r²SCAN gives orthorhombic barium aluminum hydride (BaAlH₅) [No. 33] an effective longitudinal optical phonon frequency of 81 meV.
r²SCAN gives HfS2 [P21/m] (at 300 K) a κL of 9.1 W/m·K, an isotopically pure lattice thermal conductivity of 9.2 W/m·K, a κph with boundary scattering for 100 nm grains of 5.2 W/m·K, a phononic thermal diffusivity of 4.9 mm²/s, an isochoric heat capacity Cv of 1.86 MJ/(m³ K) and a heat-capacity-weighted anharmonic phonon linewidth as a percentage of frequency of 1.2.